First-principles data

non-crystalline In–Ga–Zn oxide with [In]:[Ga]:[Zn] = 1:1:4, O atom (bonded to 4 Zn; 3.60 Å from the defect) at interstitial H (charge +1; as a hydroxyl; nearest metals Ga at 2.5 Å, Zn at 2.5 Å, Zn at 2.5 Å, Zn at 2.6 Å and Zn at 2.9 Å) / DFT-r2SCAN (remark: not checked against measurements; a learned potential made the glass; without the cell's charged background, about 0.2 eV higher per unit of positive charge; with the core hole its sign may differ) / initial-state O 1s binding-energy shift (relative to its element's mean in the defect-free film) 0.18 eV / initial-state O 1s binding-energy shift (relative to the same atom without the defect) 0.20 eV
hexagonal VSi2 (vanadium disilicide) (space group P6222, no. 180), stoichiometric crystal / r²SCAN + transition-state theory with r²SCAN vibrations (remark: this method missed its lab check on diffusion in compounds; leaves out a mechanism that could be faster; a lower path may exist; uses lower magnetic states in which it wasn't relaxed) / Arrhenius activation energy at 300 °C of the net-transport (not tracer) diffusivity of whole formula units (in the basal plane) 6.85 eV / log10 of the net-transport (not tracer) diffusivity of whole formula units in cm²/s at 100 °C (in the basal plane) -90.8 / log10 of the net-transport (not tracer) diffusivity of whole formula units in cm²/s at 300 °C (in the basal plane) -58.5 / log10 of the net-transport (not tracer) diffusivity of whole formula units in cm²/s at 400 °C (in the basal plane) -49.6 / prefactor of the net-transport (not tracer) diffusivity of whole formula units (in the basal plane) 50 cm²/s / activation volume of the net-transport (not tracer) diffusivity of whole formula units (in the basal plane) 1.34 atomic volumes
bare α-Al2O3(0001), I atom (bonded to Si) of intact adsorbed SiH2I2, coverage 0.73 per nm² / PBEsol ΔSCF on r²SCAN+rVV10 geometries (remark: not checked against measurements; at best metastable, as a reacted form is lower) / core-level I 3d5/2 binding-energy shift (relative to I bonded to Si in gaseous SiH2I2) -1.39 eV
aqueous cleavage of the Si-O bond of Si(CH3)3-OSi(OH)3 (a cluster model of a silylated oxide or low-k film) by water, 3 further explicit waters, in pure water, direct path with no adduct / DLPNO-CCSD(T)/CBS//B3LYP-D4 plus ωB97M-V/SMD solvation (remark: this method missed its lab check) / Gibbs energy barrier at 25 °C (largest rise from the reactants or any minimum reached first) 156.4 kJ/mol / log10 of the Eyring rate per bond in s⁻¹ (25 °C, in pure water) -14.6
amorphous InGaZnO4 of low density (5.53 g/cm³), Zn atom (bonded to 4 O; 3.52 Å from the defect) at interstitial H (charge +1; as a hydroxyl; nearest metals In at 2.6 Å, Ga at 2.6 Å, In at 3.0 Å, Ga at 3.0 Å and Zn at 3.5 Å) / DFT-r2SCAN (remark: not checked against measurements; a learned potential made the glass; includes a lasting rearrangement of the glass; without the cell's charged background, about 0.2 eV higher per unit of positive charge; with the core hole its sign may differ) / initial-state Zn 1s binding-energy shift (relative to its element's mean in the defect-free film) 0.19 eV / initial-state Zn 1s binding-energy shift (relative to the same atom without the defect) 0.40 eV
O in place of one Ir atom 0.7 Å below the stepped Ir(211) surface, O relaxes off the site / rev-vdW-DF2 (remark: metastable, as the impurity lies over 1 eV lower away from the site) / height of O above the clean surface's top atoms 0.21 Å / displacement of O from the lattice site 2.07 Å / distance from O to the nearest Ir 1.92 Å / Bader charge of O -0.69 e / largest displacement of a host atom 0.12 Å
2H-aluminum nitride, N vacancy, charge +2, spin 1/2, about C3v symmetry, nucleus: Al with 3 N at 1.82 Å, 3.66 Å from the atom with the most spin / r²SCAN on HSE06 geometries / quadrupole coupling eQVzz/h of ²⁷Al 27.1 MHz / net spin on the atom (in its Voronoi cell) 0.069 electrons
amorphous In-Ga-Zn oxide (In:Ga:Zn = 3:1:2), O atom (neighbours Zn at 1.97 Å (which has 5 O), In at 2.10 Å (5 O), In at 2.18 Å (5 O), In at 2.27 Å (5 O); 2.55 Å from the defect) at an O vacancy holding one H (charge +1; as H on metal; the missing O was bonded to 4 In; nearest metals In at 2.1 Å, In at 2.3 Å, In at 2.3 Å, In at 2.5 Å and Ga at 3.5 Å) / HSE06 on r²SCAN geometries (remark: such values missed their lab check; a learned potential made the glass; the sign means little, as η is near 1) / quadrupole coupling C_Q of ¹⁷O 3.32 MHz / field-gradient asymmetry η 0.91
gas-phase reaction GeMe3(CH2Ph) → GeMe3 + CH2Ph / CCSD(T)//PBE0-D3(BJ) / bond dissociation enthalpy at 298 K 295.0 kJ/mol
beta-silicon nitride (space group P63/m, no. 176), C-C pair (C_{N}–C_{N}), charge -1, spin 1/2, on the N site with 3 Si at a mean 1.73 Å and the N site with 3 Si at a mean 1.73 Å, about C3h symmetry, nucleus: Si with 4 N at 1.70 to 1.74 Å, 4.3 Å from the atom with the most spin, mean of 3 alike / r²SCAN on HSE06 geometries (remark: this charge is never the stable one) / net spin on the atom (in its Voronoi cell) -0.001 electrons
single Ru adatom on Cu(100) covered by one pseudomorphic Zn layer / transition-state theory on PBEsol (remark: not checked against measurements; the adatom is metastable, as it's lower once it enters or rearranges the surface; the adatom is partly embedded, or the surface buckles under it; functionals disagree on its spin; the added element's arrangement is assumed; the prefactor is assumed, and may be tenfold off) / rate per path of hopping in the easiest direction (25 °C) 1000 s⁻¹ / rate per path of hopping in the easiest direction (100 °C) 120000 s⁻¹ / rate per path of hopping in the easiest direction (250 °C) 2.9e+07 s⁻¹ / rate per path of hopping in the easiest direction (400 °C) 6.5e+08 s⁻¹
second transition state in the aqueous cleavage of the Si-O bond of SiH2(OH)-OSiH3 (a cluster model of hydrogen silsesquioxane) by H3PO4, 3 further explicit waters, etchant at 1 mol/L, associative path; at this point: Si-O breaks and H transfer / ωB97M-V/SMD//B3LYP-D4 / Si-O Wiberg bond order (bond to the leaving group) 0.42 / intrinsic atomic orbital charge on the central Si 1.33 e / intrinsic atomic orbital charge on the leaving O -0.94 e
the gas-phase reaction MoI5 → MoI4 + I / PBE0-D3(BJ) / Mo-I distance to the leaving ligand in the reactant 2.642 Å / total Wiberg-Mayer bond order to the leaving ligand 0.98 / relaxed force constant of the bond that breaks 131 N/m / Bader charge on the leaving ligand in the reactant -0.28 e / electronic dissociation energy to unrelaxed fragments 178 kJ/mol
4H-silicon carbide, As-C pair (As_{Si}–C_{i}), 4H polytype, charge 0, spin 1/2, on the hexagonal site of Si, about Cs symmetry / DD-PBE0 on HSE06 geometries / net spin on all the As atoms 0.02 electrons / net spin on all the C atoms 0.82 electrons / net spin on all the Si atoms 0.17 electrons
a Si vacancy near the interface of SiO2 on 4H-SiC(11-20), 2.2 Å into the 4H-SiC from interface 2, at a site bonded to 4 C / TASK (remark: one site in one model; shallow levels aren't counted; the defect moves or rebonds away from this site; includes a wider rearrangement of the stack) / stable charge with the Fermi level at the VBM of 4H-SiC 2 e / stable charge with the Fermi level at the CBM of 4H-SiC -2 e
the aqueous conversion of [NbO(O2)(OH)2(H2O)2]⁻ (distorted pentagonal bipyramidal, singlet, ligand bound by 2 O) to [NbO(O2)(OH)2]⁻ (trigonal bipyramidal, singlet, ligand bound by 2 O), balanced by liquid water; ligand, in any protonation state: peroxide / LC-ωPBE-D3(BJ)/SMD//B3LYP-D4 with no outer waters (remark: not checked against measurements) / standard Gibbs energy change at 25 °C -22.7 kJ/mol
amorphous In2O3 (a-In2O3), O atom (bonded to 4 In; 2.45 Å from the defect) at interstitial H (charge -1; as H on metal; nearest metals In at 1.9 Å, In at 2.0 Å, In at 2.8 Å, In at 2.8 Å and In at 3.3 Å) / DFT-r2SCAN (remark: such values missed their lab check; a learned potential made the glass; usually not the lowest form at this charge) / quadrupole coupling C_Q of ¹⁷O -2.83 MHz / field-gradient asymmetry η 0.47
polar o-Hf0.75Zr0.25O2 with 12.5% of the cations replaced by La and 3.12% of the O sites left vacant as compensation, stress-free, one quasi-random Hf21Zr7La4O62 cell / r²SCAN+rVV10 (remark: not checked against measurements) / lattice constant a 5.278 Å / lattice constant b 5.101 Å / lattice constant c 5.153 Å
amorphous SiO_x (x = 1.75) in a supercell of composition Si40O70, reaction Si-O + NH3 → Si-NH2 + H-O of one molecule with one Si-O bond, at one 1.63 Å bond picked as typical, with the attacked Si bonded to 3 O and 1 Si, and the leaving O to 2 Si at an angle of 147° to the bond / transition-state theory on r²SCAN+rVV10 (remark: not checked against measurements; the glass is a bond-switching model; other bonds change too; includes the molecule's move from another atom, where it may react more easily; the attacked bond doesn't fully break; no tunnelling or back reaction) / log10 of the prefactor in s⁻¹ (including the zero-point term, 25 °C) 15.1 / log10 of the rate constant in s⁻¹ (once the molecule is beside the bond, 400 °C) -1.3 / log10 of the prefactor in s⁻¹ (including the zero-point term, 400 °C) 13.8 / log10 of the rate constant in s⁻¹ (once the molecule is beside the bond, 900 °C) 4.8 / log10 of the prefactor in s⁻¹ (including the zero-point term, 900 °C) 13.4
elementary step *Al(N(CH3)2)(acac) → *Al(N(CH3)2) + *acac on the Al/Co termination of CoAl(110), acac: acetylacetonate / harmonic transition-state theory on rev-vdW-DF2 (remark: this method missed its lab check on barriers; DFT didn't follow the whole path) / log10 of the forward rate constant in s⁻¹ (200 °C) 2.9 / log10 of the forward rate constant in s⁻¹ (300 °C) 4.6 / log10 of the forward rate constant in s⁻¹ (400 °C) 5.8 / log10 of the backward rate constant in s⁻¹ (300 °C, per site at unit coverages) 9.9
the Σ3 (441)/(225)[1-10] asymmetric tilt grain boundary in bcc Ta / DFT-PBEsol (remark: the same calculation in r2SCAN missed its lab check; a lower structure may exist; may depend on the cell's size) / grain boundary energy 1.280 J/m²
polar o-Hf0.5Zr0.5O2 with 6.25% of the cations replaced by Al and 1.56% of the O sites left vacant as compensation, (001) film at 0% biaxial strain, one quasi-random Hf15Zr15Al2O63 cell, uniform polarization reversal through the tetragonal structure / DFT-r2SCAN (remark: not checked against measurements; the tetragonal structure is distorted) / switching barrier 44.5 meV per formula unit / energy of the reversed state relative to the start, with the dopants left in place 36.1 meV per formula unit / spontaneous polarization (half the charge switched along c) 41.0 μC/cm²
ordinary-density a-SiO2 constructed with a bond-switching algorithm, one N2 molecule, at one cell's bottleneck, in a ring of 7 Si and 7 O atoms, centred 2.38 Å from the nearest atom of the undisturbed glass, closest contact N to O 2.55 Å / r²SCAN+rVV10 (remark: this method missed its lab check on average over such films; the glass is a bond-switching model) / barrier to permeation (highest point of the easiest path through the glass, relative to the free gas) 0.57 eV / barrier to diffusion (highest point of the easiest path through the glass, relative to the lowest site) 0.85 eV / zero-point correction to the barrier to permeation 0.05 eV
the reaction Cu(CH3N(CH3)CH2CH(CH2)O)* → Cu* + CH3N(CH3)CH2CH(CH2)O* on Al-terminated θ-CuAl2(001) / rev-vdW-DF2 / Cu-N distance in the transition state (breaking bond) 2.87 Å / magnitude of the transition state's imaginary frequency (rigid slab) 21 cm-1 / net Bader charge on the adsorbate in the transition state -2.78 e / zero-point correction to the forward barrier -0.02 eV